Computed values

compound	method	remark	result
Na(111)/Mo2GaC(0001) interface, coincidence cell 2	r2SCAN+rVV10	-	W_sep 1.47 J/m^2; shortest interfacial contact distance 3.03 Å; V_CPD -2.07 eV
FeGe on Si(001)	r2SCAN with HSE06 band edges	-	Schottky barrier Φ_n 0.451 eV; Schottky barrier Φ_p 0.668 eV
2D heterostructure YOBr/WSe2	r2SCAN+rVV10 with HSE06 band edges	this method failed a lab check: barrier for holes	VBM of WSe2 relative to YOBr 2.82 eV
CdSTe (Te fraction 0.875)/CdMgTe (Cd fraction 0.5) interface, (001) orientation, at the in-plane lattice constant of CdTe	HSE06 + spin-orbit coupling	-	CBM of Cd0.5Mg0.5Te relative to CdS0.125Te0.875 0.676 eV; VBM of CdS0.125Te0.875 relative to Cd0.5Mg0.5Te 0.274 eV; computed E_g(CdS0.125Te0.875) 1.10 eV; computed E_g(Cd0.5Mg0.5Te) 2.05 eV